DFT results

monoclinic Al$_4$CdO$_7$ [C2/c]; r²SCAN; density 3.78 g/cm³; energy above competing phases 20 meV/atom; cohesive energy 5.89 eV/atom